hafnium indium nitride Hf$_{3}$InN (space group Cmcm)
functional: r²SCAN+rVV10
volume per atom: 17.5 Å3/atom